With optB88-vdW//rev-vdW-DF2, we obtain for Rh(CH3C(O)CHC(CH2)O)(acac) adsorbed on Si-terminated MnP-type RhSi(011) (axes b < a < c) (acac: acetylacetonate) (remark: the same calculation in rev-vdW-DF2 missed its lab check) a reaction energy to form it from solid rhodium and gaseous CH4, H2O and H2 of 8.12 eV. With r²SCAN, we obtain for an O vacancy near the interface of SiO2 on Si-strained Si0.75Ge0.25(001) (2.7 Å into the amorphous SiO2 from interface 1, at a site bonded to 2 Si, Fermi level at the VBM of Si0.75Ge0.25, against O2 molecules) (remark: one site in one model; not checked against measurements) an E^f (q = +1) of 8.62 eV and an E^f (q = 0) of 5.61 eV. Calculations on SiHCH2CHCH2 adsorbed on Ni/Si-terminated NiSi(111) with optB88-vdW//rev-vdW-DF2 (remark: the same calculation in rev-vdW-DF2 missed its lab check; the surface itself rearranges) yield a formation energy E_f with respect to gaseous CH4, SiH4 and H2 of 1.07 eV. Calculations on CHC(C)O adsorbed on Rh(211) with RPBE//rev-vdW-DF2 (remark: the same calculation in rev-vdW-DF2 missed its lab check) yield a formation energy E_f with respect to gaseous CH4, H2O and H2 of 4.61 eV. With HISS, we obtain for an interstitial O2 molecule in amorphous InGaZnO4 of low density (4.75 g/cm³) (at a site beside a void where it rests at charge 0 as a triplet O2 molecule, with O bonded to no metal, and O bonded to no metal, Fermi level at the conduction band minimum, against O2 gas) (remark: a learned potential made the glass; not checked against measurements, and a related check on crystals missed; without dispersion; one site in one model) a defect formation energy E^f[X^q] for q = 0 of -0.04 eV, a defect formation energy E^f[X^q] for q = -1 of -1.39 eV and a defect formation energy E^f[X^q] for q = -2 of -1.77 eV. Calculations on CHCC adsorbed on Si-terminated PtSi(011) (axes b < a < c) with RPBE//rev-vdW-DF2 (remark: the same calculation in rev-vdW-DF2 missed its lab check) yield a formation energy relative to CH4(g) and H2(g) of 6.13 eV. Calculations on PH2(ads) on Mo(110) with rev-vdW-DF2 (remark: this method missed its lab check) yield a formation energy relative to PH3(g) and H2(g) of -2.05 eV. With r2SCAN+rVV10//rev-vdW-DF2, we obtain for CH3C(C)CH3 adsorbed on Mo/N-terminated β-Mo2N(001) (remark: the same calculation in rev-vdW-DF2 missed its lab check) a formation energy relative to CH4(g) and H2(g) of 2.64 eV. Calculations on CH3CCH2 adsorbed on Si-terminated tetragonal WSi2(112) with rev-vdW-DF2 (remark: this method missed its lab check) yield a formation energy relative to CH4(g) and H2(g) of 2.12 eV. With r2SCAN+rVV10//rev-vdW-DF2, we obtain for SiCl2I adsorbed on Si-terminated TaSi2(10-12) (remark: the same calculation in rev-vdW-DF2 missed its lab check) a formation energy referenced to gas-phase HCl, SiH4, HI and H2 of -3.50 eV. Calculations on SiHN(CH3)2 adsorbed on δ-Ni2Si(100) (b < a < c setting) with Ni termination with optB88-vdW//rev-vdW-DF2 (remark: the same calculation in rev-vdW-DF2 missed its lab check) yield a formation energy referenced to gas-phase CH4, NH3, SiH4 and H2 of -0.19 eV. Calculations on one N atom replacing one O atom in amorphous In-Ga-Zn oxide (In:Ga:Zn atomic ratio 1:4:1) (at an O site originally bonded to Ga at 1.80 Å, Ga at 1.81 Å, Ga at 2.03 Å, Fermi level at the conduction band minimum, against ½N2 and ½O2) with DD-PBE0 (remark: a learned potential made the glass; not checked against measurements, and a related check on crystals missed; one site in one model; includes a lasting rearrangement of the glass) yield a defect formation energy E^f[X^q] for q = +1 of 5.87 eV. Calculations on an intact O2 molecule in the interstitial space of amorphous In–Ga–Zn oxide (In/Ga/Zn = 2/1/3) (mean over sites beside voids, Fermi level at the conduction band minimum, against O2 gas) with HSE06 (relaxed in HSE06) (remark: a learned potential made the glass; not checked against measurements, and a related check on crystals missed; without dispersion) yield a defect formation energy E^f[X^q] for q = 0 of 1.64 eV, a defect formation energy E^f[X^q] for q = -1 of 0.89 eV and a defect formation energy E^f[X^q] for q = -2 of 0.22 eV. Calculations on NH2 on Ru(0001) precovered with 1.3 ethylbenzene molecules per nm² (1.59 nm² cell, PhEt: ethylbenzene) with optB88-vdW//rev-vdW-DF2 (remark: the same calculation in rev-vdW-DF2 missed its lab check on clean surfaces) yield a formation energy relative to NH3(g) and H2(g) of -0.57 eV. With rev-vdW-DF2, we obtain for SiHF adspecies on the Si termination of NiSi2(111) (remark: this method missed its lab check) a formation energy E_f with respect to gaseous HF, SiH4 and H2 of -1.40 eV. With optB88-vdW//rev-vdW-DF2, we obtain for CH2C(CH2)O(ads) on Ir(111) (remark: the same calculation in rev-vdW-DF2 missed its lab check) a formation energy E_f with respect to gaseous CH4, H2O and H2 of 2.13 eV.